HSE06+BSE predicts that tetragonal Y$_2$SiMoO$_8$ [No. 82] (same cell size and shape as Y$_2$GeMoO$_8$) has an E$_b$ (lowest direct exciton) of 0.989 eV, an energy of the lowest optically active exciton of 2.911 eV and a refractive index at λ = 589 nm from the Bethe–Salpeter equation of 2.114.
HSE06 gives tetragonal YAgIn$_5$ [No. 123] an average volume per atom of 24.7 Å³/atom.